DFT results

[DFT-PBEsol] hexagonal Fe6NbSn6 in P6/mmm: calculated density = 9.060 g cm⁻³, mean distance to the closest neighbouring atom = 2.667 Å, lattice constant a = 5.251 Å, lattice constant c = 8.751 Å, mean radius of the first coordination shell around the tin site = 2.706 Å
[DFT-PBE] orthorhombic Mn2Ni5P7 in Cmc2_1: formation energy from the elements = -0.47 eV per atom
[HSE06@PBE] orthorhombic NbO5Ta in Pmn2_1, -3% biaxial strain parallel to (001): calculated band gap = 3.89 eV
[HSE06@PBE] monoclinic ordered Ge0.5Si0.5O2 in P2, keeping the SnSiO4 lattice: calculated band gap = 5.83 eV
[WC] InGa2As2P in P3m1: volume per atom = 24.1 Å³/atom
[MACE-MPA-0 (machine-learned potential)] monoclinic B8Ta3V3 in Cm: bulk modulus B = 339 GPa
[DFT-r2SCAN] triclinic As4O8Zr7 in P-1: formation energy from the elements = -2.55 eV per atom
[DFT (LDA)] NbMo2GeSi5 in Cm (remark: doubtful: it includes the strain energy of another functional's geometry): formation energy from the elements = -0.50 eV per atom